Simulation summary

RbSb(PO4)2 (space group P-3)
functional: r2SCAN with spin–orbit coupling
valence-band spin splitting: 0.00 meV
spin-splitting coefficient αVB: 0.00 eV Å
spin-splitting energy ΔE (CB): 0.00 meV
spin-splitting coefficient αCB: 0.00 eV Å

Mo₄BiCs₅O₁₆ (space group C2/c)
functional: r2SCAN with spin–orbit coupling
valence-band spin splitting: 0.00 meV
spin-splitting coefficient αVB: 0.00 eV Å
spin-splitting energy ΔE (CB): 0.00 meV
spin-splitting coefficient αCB: 0.00 eV Å

C₂₆H₁₀F₂N₄Se₂ (space group P1̄)
functional: r2SCAN with spin–orbit coupling
valence-band spin splitting: 0.00 meV
spin-splitting coefficient αVB: 0.00 eV Å
spin-splitting energy ΔE (CB): 0.00 meV
spin-splitting coefficient αCB: 0.00 eV Å

Cs2Cd2Te2Se (space group C2/m)
functional: r2SCAN with spin–orbit coupling
valence-band spin splitting: 0.00 meV
spin-splitting coefficient αVB: 0.00 eV Å
spin-splitting energy ΔE (CB): 0.00 meV
spin-splitting coefficient αCB: 0.00 eV Å

NbIr₃Ba₄O₁₂ (space group R3̄m)
functional: r2SCAN with spin–orbit coupling
valence-band spin splitting: 0.00 meV
spin-splitting coefficient αVB: 0.00 eV Å
spin-splitting energy ΔE (CB): 0.00 meV
spin-splitting coefficient αCB: 0.00 eV Å

ZnMg₅O₆ (space group C2/m)
functional: r2SCAN with spin–orbit coupling
valence-band spin splitting: 0.00 meV
spin-splitting coefficient αVB: 0.00 eV Å
spin-splitting energy ΔE (CB): 0.00 meV
spin-splitting coefficient αCB: 0.00 eV Å

ZnAgPO₄ (space group P2₁)
functional: r2SCAN with spin–orbit coupling
valence-band spin splitting: 22 meV
spin-splitting energy ΔE (CB): 0.00 meV

YH₂Br (space group R3̄m)
functional: r2SCAN with spin–orbit coupling
valence-band spin splitting: 0.00 meV
spin-splitting coefficient αVB: 0.00 eV Å
spin-splitting energy ΔE (CB): 0.00 meV
spin-splitting coefficient αCB: 0.00 eV Å

GaCuIrNb (space group F4̄3m)
functional: r2SCAN with spin–orbit coupling
valence-band spin splitting: 0.00 meV
spin-splitting coefficient αVB: 0.09 eV Å
spin-splitting energy ΔE (CB): 0.00 meV

Ti₂La₂O₅S₂ (space group I4/mmm)
functional: r2SCAN with spin–orbit coupling
valence-band spin splitting: 0.00 meV
spin-splitting coefficient αVB: 0.00 eV Å
spin-splitting energy ΔE (CB): 0.00 meV
spin-splitting coefficient αCB: 0.00 eV Å

CsSb₄F₁₃ (space group I4̄)
functional: r2SCAN with spin–orbit coupling
valence-band spin splitting: 0.00 meV
spin-splitting energy ΔE (CB): 1 meV

Pa₂O₄S (space group R3̄m)
functional: r2SCAN with spin–orbit coupling
valence-band spin splitting: 0.00 meV
spin-splitting coefficient αVB: 0.00 eV Å
spin-splitting energy ΔE (CB): 0.00 meV
spin-splitting coefficient αCB: 0.00 eV Å

SrNaP₃O₉ (space group P1̄)
functional: r2SCAN with spin–orbit coupling
valence-band spin splitting: 0.00 meV
spin-splitting coefficient αVB: 0.00 eV Å
spin-splitting energy ΔE (CB): 0.00 meV
spin-splitting coefficient αCB: 0.00 eV Å

Mo₂CuBiO₈ (space group P1)
functional: r2SCAN with spin–orbit coupling
valence-band spin splitting: 11 meV
spin-splitting energy ΔE (CB): 24 meV

K3Bi3TiS8 (space group R-3m)
functional: r2SCAN with spin–orbit coupling
valence-band spin splitting: 0.00 meV
spin-splitting coefficient αVB: 0.00 eV Å
spin-splitting energy ΔE (CB): 0.00 meV
spin-splitting coefficient αCB: 0.00 eV Å

Cs₃TeSe (space group P6̄)
functional: r2SCAN with spin–orbit coupling
valence-band spin splitting: 0.00 meV
spin-splitting coefficient αVB: 0.14 eV Å
spin-splitting energy ΔE (CB): 0.00 meV

Na2CaPbF6 (space group R3)
functional: r2SCAN with spin–orbit coupling
valence-band spin splitting: 2 meV
spin-splitting energy ΔE (CB): 30 meV
spin-splitting coefficient αCB: 0.26 eV Å

YPb₂NaBr₈ (space group P2/m)
functional: r2SCAN with spin–orbit coupling
valence-band spin splitting: 0.00 meV
spin-splitting coefficient αVB: 0.00 eV Å
spin-splitting energy ΔE (CB): 0.00 meV
spin-splitting coefficient αCB: 0.00 eV Å

Rb2SrPbCl6 (space group P21/c)
functional: r2SCAN with spin–orbit coupling
valence-band spin splitting: 0.00 meV
spin-splitting coefficient αVB: 0.00 eV Å
spin-splitting energy ΔE (CB): 0.00 meV
spin-splitting coefficient αCB: 0.00 eV Å

ordered Hf₀.₅Zr₀.₅O₂ (space group I4₁/a)
functional: r2SCAN with spin–orbit coupling
valence-band spin splitting: 0.00 meV
spin-splitting coefficient αVB: 0.00 eV Å
spin-splitting energy ΔE (CB): 0.00 meV
spin-splitting coefficient αCB: 0.00 eV Å

Hg3SiS2F6 (space group P-3m1)
functional: r2SCAN with spin–orbit coupling
valence-band spin splitting: 0.00 meV
spin-splitting coefficient αVB: 0.00 eV Å
spin-splitting energy ΔE (CB): 0.00 meV
spin-splitting coefficient αCB: 0.00 eV Å

NH₄RbSO₄ (space group Pnma)
functional: r2SCAN with spin–orbit coupling
valence-band spin splitting: 0.00 meV
spin-splitting coefficient αVB: 0.00 eV Å
spin-splitting energy ΔE (CB): 0.00 meV
spin-splitting coefficient αCB: 0.00 eV Å

InNbO4 (space group Pnc2)
functional: r2SCAN with spin–orbit coupling
valence-band spin splitting: 6 meV
spin-splitting energy ΔE (CB): 64 meV

Ta₃LiO₈ (space group P2₁/c)
functional: r2SCAN with spin–orbit coupling
valence-band spin splitting: 0.00 meV
spin-splitting coefficient αVB: 0.00 eV Å
spin-splitting energy ΔE (CB): 0.00 meV
spin-splitting coefficient αCB: 0.00 eV Å

C₁₂H₁₂Cl₄N₂Pd (space group P1̄)
functional: r2SCAN with spin–orbit coupling
valence-band spin splitting: 0.00 meV
spin-splitting coefficient αVB: 0.00 eV Å
spin-splitting energy ΔE (CB): 0.00 meV
spin-splitting coefficient αCB: 0.00 eV Å

Ca2BiGaO6 (space group P21/c)
functional: r2SCAN with spin–orbit coupling
valence-band spin splitting: 0.00 meV
spin-splitting coefficient αVB: 0.00 eV Å
spin-splitting energy ΔE (CB): 0.00 meV
spin-splitting coefficient αCB: 0.00 eV Å

Sn₅O₆ (space group P2₁/c)
functional: r2SCAN with spin–orbit coupling
valence-band spin splitting: 0.00 meV
spin-splitting coefficient αVB: 0.00 eV Å
spin-splitting energy ΔE (CB): 0.00 meV
spin-splitting coefficient αCB: 0.00 eV Å

K4AuBrCl2 (space group P2/m)
functional: r2SCAN with spin–orbit coupling
valence-band spin splitting: 0.00 meV
spin-splitting coefficient αVB: 0.00 eV Å
spin-splitting energy ΔE (CB): 0.00 meV
spin-splitting coefficient αCB: 0.00 eV Å

USr₃S₆ (space group R3̄c)
functional: r2SCAN with spin–orbit coupling
valence-band spin splitting: 0.00 meV
spin-splitting coefficient αVB: 0.00 eV Å
spin-splitting energy ΔE (CB): 0.00 meV
spin-splitting coefficient αCB: 0.00 eV Å

Li₃PSe₄ (space group P4̄3m)
functional: r2SCAN with spin–orbit coupling
valence-band spin splitting: 0.00 meV
spin-splitting coefficient αVB: 0.06 eV Å
spin-splitting energy ΔE (CB): 0.00 meV

tetragonal tungsten bronze Nb₅Ba₂NaO₁₅ (space group P4bm)
functional: r2SCAN with spin–orbit coupling
valence-band spin splitting: 0.00 meV
spin-splitting energy ΔE (CB): 8 meV
spin-splitting coefficient αCB: 0.10 eV Å

CeCl6F2 (space group P-1)
functional: r2SCAN with spin–orbit coupling
valence-band spin splitting: 0.00 meV
spin-splitting coefficient αVB: 0.00 eV Å
spin-splitting energy ΔE (CB): 0.00 meV
spin-splitting coefficient αCB: 0.00 eV Å